{"formula": "CsCl-type YCd", "xc": "BLYP", "theoretical band gap Eg [eV]": 0.00}
{"formula": "Na2SrPbCl6", "sg": "R3", "case": "sheared by +3.38% between the [11-20] and [1-100] axes", "xc": "DD-RSH-CAM+SOC", "theoretical band gap Eg [eV]": 6.35}
{"formula": "HfO2 (hafnium dioxide)", "sg": "P4_2/nmc", "xc": "WC", "theoretical band gap Eg [eV]": 4.64, "experiment": "HfO2 (phase not stated): band gap 5.9 eV"}
{"formula": "Mn2CSb", "sg": "P6_3/mmc", "case": "in the unit cell of Nb2CSb", "xc": "PBEsol", "theoretical band gap Eg [eV]": 0.00}
{"formula": "Al2PAs", "sg": "Pmc21", "xc": "DSH", "theoretical band gap Eg [eV]": 2.51}
{"formula": "SrAg2S2", "sg": "P-3m1", "xc": "HSE06", "theoretical band gap Eg [eV]": 1.87}
{"formula": "RaAuSeF", "sg": "P4/nmm", "xc": "HSE12s", "theoretical band gap Eg [eV]": 1.14}
{"formula": "GaAlN2", "sg": "R3m", "xc": "TASK", "theoretical band gap Eg [eV]": 3.75}
{"formula": "SiC2O4", "sg": "C2/c", "xc": "r²SCAN+rVV10", "theoretical band gap Eg [eV]": 1.81}
{"formula": "KO3At", "sg": "R3c", "xc": "PBEsol0", "theoretical band gap Eg [eV]": 2.96}
{"formula": "CdBeSe2", "sg": "Cm", "case": "in the unit cell of MgBeSe2", "xc": "HSE12s", "theoretical band gap Eg [eV]": 2.76}
{"formula": "TiZnBi", "sg": "I4/mmm", "case": "sheared by +3.6% between the [110] and [001] axes", "xc": "HSE06", "theoretical band gap Eg [eV]": 0.00}